crystal  symmetry  case  functional  remark  computed lowest direct band-gap energy E$_{dir}$ [eV]
monoclinic TiTeSe$_{4}$  #12  cell parameters taken from ZrTeSe$_{4}$  DFT-PBEsol  doubtful: the gap is so narrow that the bands may be crossed or inverted  0.228